{"compound": "CF₄/NiSi(010), clean surface, Pnma setting (b shortest)", "system": "undissociated, 0.89 molecules/nm²", "method": "r2SCAN+rVV10", "remark": "the thin slab distorts; the surface is metastable, as it has a lower form", "closest nonbonded contact between adsorbate F and surface Ni [Å]": 3.05, "largest adsorption-induced change in C-F bond length [Å]": -0.003}